We ran DFT-r2SCAN on SrMgCdSbBi [Cm] and found that its alloy formation enthalpy from the P3m1 parent compounds SrMg2SbBi and SrCd2SbBi is -3.705 meV/atom.